{"formula": "non-crystalline InGaZnO4", "case": "O atom (bonded to 1 In and 2 Ga at 1.85 to 2.16 Å), defect-free, melt-quenched sample 1", "xc": "r2SCAN", "remark": "such values missed their lab check; a learned potential made the glass", "NQCC C_Q for ¹⁷O [MHz]": 5.17, "ηQ": 0.14}
{"formula": "amorphous In-Ga-Zn-O (In:Ga:Zn = 5:1:6)", "case": "O atom (bonded to 4 Zn; 2.66 Å from the defect) at an O vacancy holding one H (charge +1; as H on metal; the missing O was bonded to 1 In, 1 Ga and 2 Zn; nearest metals Ga at 1.8 Å, Zn at 2.0 Å, In at 2.1 Å, Zn at 2.7 Å and Zn at 3.0 Å)", "xc": "HSE06 on r2SCAN geometries", "remark": "such values missed their lab check; a learned potential made the glass", "NQCC C_Q for ¹⁷O [MHz]": -2.14}